DFT-LDA run on Sr3Ti2O7 in the Ruddlesden-Popper structure, (001) film at -3% biaxial strain, space group Ccce (remark: not checked against measurements) finished: computed band gap = 2.34 eV
r2SCAN meta-GGA run on P42/nmc tetragonal HfO2 containing 6.25% aluminum and 6.25% niobium on the metal sites, σ = 0, single SQS configuration, Hf28Al2Nb2O64 (remark: not checked against measurements; the tetragonal cell is distorted, and is tetragonal only on average) finished: computed band gap (counting any defect levels) = 3.66 eV
HSE06 on r2SCAN+rVV10 geometries run on antipolar o-HfO2 (Pbca) doped with 12.5 cat.% Sc and with F on 6.25% of the anion sites, σ = 0, single SQS configuration, Hf28Sc4O60F4 (remark: not checked against measurements) finished: computed band gap (counting any defect levels) = 6.06 eV
DFT-LDA run on Mg+Hf co-substituted GaN in the zinc blende structure (cation site fractions: Mg 12.5%, Hf 12.5%), σ = 0, single SQS configuration, Ga36Mg6Hf6N48 (remark: the same calculation in HSE06 missed its lab check) finished: computed band gap (counting any defect levels) = 1.85 eV